At the SOGGA level, a (010) film of Hf2NiGeSi (about 8 Å thick (on the ordered crystal's own axes)) shows an E_vac − EF of 4.35 eV. At the r2SCAN+D3(BJ) level, a Ge substitutional on N in AgCNS in Pnnm (1 in 8) shows a cell spin magnetic moment of 1 Bohr magnetons and a highest spin moment of any atom of 0.167 Bohr magnetons.